Calculated properties

According to r2SCAN meta-GGA, La2Au4Al3Sn (P-4m2) has a reflectivity at 450 nm of 47 %, a reflectivity at 550 nm of 58 %, a reflectivity at 633 nm of 55 % and a reflectivity at 650 nm of 55 %. At the r2SCAN meta-GGA level, LaNiPd2Ga4 (R-3m) shows a reflectivity at 450 nm of 49 %, a reflectivity at 550 nm of 50 %, a reflectivity at 633 nm of 50 % and a reflectivity at 650 nm of 50 %. At the r2SCAN meta-GGA level, Nb8W (I4/mmm) shows a reflectivity at 450 nm of 58 %, a reflectivity at 550 nm of 55 %, a reflectivity at 633 nm of 57 % and a reflectivity at 650 nm of 57 %. At the r2SCAN meta-GGA level, LaRuIn (C2/m) shows a reflectivity at 450 nm of 44 %, a reflectivity at 550 nm of 47 %, a reflectivity at 633 nm of 47 % and a reflectivity at 650 nm of 46 %.